Calculated properties

Hg2AlBr5 in C2221 was studied in HSEsol, where its computed direct band gap equals 3.72 eV, its computed E_g^SOC equals 3.62 eV, its calculated density equals 4.48 g/cm^3 and its formation energy ΔE_cp relative to the most competing phases equals 6 meV atom⁻¹.
Within HSE, Zn3Ti2Se3S4 in P-3 is found to have a computed direct band gap of 0.97 eV and a computed E_g^SOC of 0.84 eV.
Within HSE, Na6Ca4(O2)(SO4)6 in P3, trigonal is found to have a computed direct band gap of 5.95 eV.
TiFeRuSi in F-43m was studied in HSE, where its computed direct band gap equals 1.77 eV and its computed E_g^SOC equals 1.36 eV.